{"compound": "Mg-La-Y-Al compound MgLaYAl", "space_group": "P-43m", "method": "HSE03", "theoretical E_gap [eV]": 0.00}
{"compound": "Sc6AlN7", "space_group": "I4/mmm", "method": "mBEEF", "theoretical E_gap [eV]": 0.54}
{"compound": "Co-Pt-Zn compound CoPt₅Zn₄", "space_group": "P4/mmm", "system": "+0.5% (001) biaxial strain", "method": "HSE06", "theoretical E_gap [eV]": 0.00}
{"compound": "C₅H₈F₄N₂O", "space_group": "C2/c", "system": "at 0.5 GPa", "method": "HSE06+D3(BJ)", "theoretical E_gap [eV]": 6.40}
{"compound": "Y-Fe-Ni compound YFe₃Ni₂", "space_group": "P6/mmm", "method": "r²SCAN", "theoretical E_gap [eV]": 0.00}
{"compound": "Lu3AlO6", "space_group": "Cmc21", "system": "+3.6% biaxial strain in the (100) plane, other dimensions held", "method": "HSE06", "theoretical E_gap [eV]": 5.54}
{"compound": "BaYAgSe₃ (barium yttrium silver selenide)", "space_group": "Cmcm", "method": "PBEsol", "theoretical E_gap [eV]": 1.15}
{"compound": "SrAsP", "space_group": "Pna2₁", "method": "mBEEF", "theoretical E_gap [eV]": 1.55}
{"compound": "LN-type zinc metastannate", "system": "+1.5% (11-20) biaxial strain", "expt.": "unstrained ZnSnO3 (R3c): band gap 3.4 eV", "method": "PBE0", "theoretical E_gap [eV]": 3.65}
{"compound": "Ba2Sc2O5", "space_group": "P4/mmm", "system": "at 3 GPa", "method": "revPBE0", "theoretical E_gap [eV]": 3.84}
{"compound": "Zr-Ru-Pt compound Zr₃Ru₂Pt", "space_group": "P4/mmm", "system": "+3% (001) biaxial strain", "method": "HSE06", "theoretical E_gap [eV]": 0.00}
{"compound": "Hf3Ru", "space_group": "Pm-3n", "method": "HSE06", "theoretical E_gap [eV]": 0.00}
{"compound": "NbMoF₆ (niobium molybdenum fluoride)", "space_group": "Fm-3m", "method": "PBEsol+DMFT", "theoretical E_gap [eV]": 1.25}
{"compound": "Ir-Co-Rh-Al compound IrCoRhAl₄", "space_group": "Amm2", "system": "+2% (001) biaxial strain", "method": "BEEF-vdW", "theoretical E_gap [eV]": 0.00}
{"compound": "TiSn₃SSe₇", "space_group": "Pm", "system": "-0.8% (001) biaxial strain", "method": "LDA", "theoretical E_gap [eV]": 0.00}
{"compound": "ZrNiAs (zirconium nickel arsenide)", "space_group": "Cmcm", "system": "-0.8% (001) biaxial strain", "method": "PBEsol+DMFT", "theoretical E_gap [eV]": 0.00}